Calculated properties

crystal & system & method & remark & result \\
\hline
single F-for-O substitution in an amorphous oxide with cation composition In:Ga:Zn = 3:2:1 & at an O site originally bonded to Ga at 1.87 Å, Zn at 2.04 Å, Zn at 2.09 Å, In at 2.10 Å & HSE06 (relaxed in HSE06) & a learned potential made the glass; not checked against measurements; one site in one model & (-/+) transition level below the conduction band -0.94 eV \\
Si$_{32}$P$_{4}$O$_{74}$ supercell representing PSG with Si/P = 8 & one CO2 molecule, at one cell's bottleneck, in a ring of 10 Si and 10 O atoms, centred 2.09 Å from the nearest atom of the undisturbed glass, closest contact C to O 2.52 Å & transition-state theory on r²SCAN+rVV10 & not checked against measurements; the glass is a bond-switching model; uncertain by an order of magnitude or more; a real film may be far more permeable & log10(P in mol/m/s/Pa) for the given cell, dilute-gas regime, 200 °C -23.4; log10(P in mol/m/s/Pa) for the given cell, dilute-gas regime, 400 °C -21.1; log10(P in mol/m/s/Pa) for the given cell, dilute-gas regime, 900 °C -18.7 \\
Br/Ge(100), coverage 9.4 Br nm⁻², adsorbed on the clean p(2×2) buckled-dimer reconstruction & 1.28 nm² cell & r²SCAN+rVV10 & a rebuilt layer, which a real surface needn't reach & mean net Bader charge before modification, lifted surface Ge atoms bonded to 3 added Br atoms 0.10 e; mean q$_{Bader}$(Ge) after modification, lifted surface Ge bonded to 3 added Br atoms 1.17 e \\
HfO$_{2}$ (Pca2₁) doped with Si at 6.25% of the cation sublattice & (001) film at -3% biaxial strain, one quasi-random Hf30Si2O64 cell, single domain, axis 1 the long one and 3 along the polarization as counted from fluorite & LDA & not checked against measurements; functionals disagree widely & piezoelectric tensor component e$_{33}$ -0.22 C/m² \\
W vacancy (V_W) in amorphous W$_{36}$Si$_{14}$N$_{50}$ & mean over sites & r2SCAN & not checked against measurements; a learned potential made the glass; sites were chosen for an easy hop of the host's atom & energy of formation with respect to bulk W 0.94 eV \\
adsorbed CH$_{3}$CH$_{2}$CH on Ru(10-11) & - & RPBE//rev-vdW-DF2 & the same calculation in rev-vdW-DF2 missed its lab check; some starts fell apart, so it may be short-lived & formation energy ΔE$_{f}$ with respect to gaseous CH$_{4}$ and H$_{2}$ 2.25 eV \\
freestanding (100)-oriented tetragonal ZrO$_{2}$ (P42/nmc) thin film with a thickness of 8 cation layers & indexed on a 3.6 × 3.6 × 5.2 Å cell, 2×1 cell, bare & one-shot HSE06 on r²SCAN+rVV10 orbitals and geometries & not checked against measurements; the film left that phase as it relaxed, and what it became depends on the search & surface excess energy per unit area relative to the parent crystal, averaged over both sides 1.164 J m-2; total energy relative to the bulk m-phase (P21/c) 436.5 meV per cation \\
the gas-phase ligand exchange Ni(CH2CHCH2)Cp + Al(CH3)3 → Ni(CH2CHCH2)(CH3) + Al(CH3)2Cp & - & transition-state theory with Eckart tunneling on r²SCAN-D4//ωB97X-D3(BJ) & not checked against measurements; in ωB97M-V at 300 °C it's limited by the products' separation, so only an upper bound & log10 rate constant (cm3 molecule-1 s-1, 100 °C, high-P limit) -28.8; log10 rate constant (cm3 molecule-1 s-1, 200 °C, high-P limit) -24.4; log10 rate constant (cm3 molecule-1 s-1, 300 °C, high-P limit) -21.5; log10 rate constant (cm3 molecule-1 s-1, 400 °C, high-P limit) -19.5 \\
substitutional tantalum on an tungsten site in a-W$_{4}$N & mean over sites & RPBE on r²SCAN geometries & not checked against measurements; a learned potential made the glass; only 2 sites gave a value; sites were chosen for an easy hop of the host's atom & energy gained on bringing a W vacancy from far away to a neighbouring site 0.20 eV \\
amorphous indium gallium zinc oxide with an atomic ratio of In:Ga:Zn = 5:1:6 & H atom (neighbours In at 1.85 Å (which has 4 O), Zn at 1.87 Å (4 O); nearest O at 2.67 and 2.73 Å) at an O vacancy holding one H (charge -1; as H on metal; the missing O was bonded to 1 In, 1 Ga and 2 Zn; nearest metals Zn at 2.0 Å, In at 2.1 Å, Zn at 2.3 Å, Ga at 2.4 Å and Zn at 2.9 Å) & r2SCAN & such values missed their lab check, which had only other elements; a learned potential made the glass; it may ionize in a larger cell; metals trap two of the electrons, and in HSE06 such forms are almost never as stable as charge +1 & C_Q(²H) 0.036 MHz; quadrupole asymmetry parameter η 0.71 \\
clean (010) face of orthorhombic NiSi (Pnma, shortest axis b) & Cl atom (bonded to Sn, and to Ni of the surface) of intact adsorbed SnCl4, coverage 0.89 per nm² & r²SCAN ΔSCF on r²SCAN+rVV10 geometries & not checked against measurements; the thin slab distorts; the surface is metastable, as it has a lower form; partly dissociated, with a bond stretched by over 18%; at best metastable, as a reacted form is lower & ΔBE(Cl 2p3/2) vs. Cl bonded to Sn in SnCl$_{4}$(g) (adsorbate-free surface work function Φ added) -2.97 eV; initial-state term of ΔE$_{B}$(Cl 2p3/2) relative to Cl attached to Sn in SnCl$_{4}$ gas, after adding the work function Φ of the adsorbate-free surface -0.34 eV; final-state component ΔE$_{final}$ of the Cl 2p3/2 shift from Cl bonded to Sn in SnCl$_{4}$ gas, after addition of the work function of the surface without adsorbate -2.63 eV \\
the gas-phase dissociative electron attachment e⁻ + SiF(OH)2 → SiF(OH)⁻ + OH & - & r²SCAN-D4//ωB97X-D3(BJ) & not checked against measurements & thermodynamic energy threshold E$_{thr}$ at 0 K 3.47 eV \\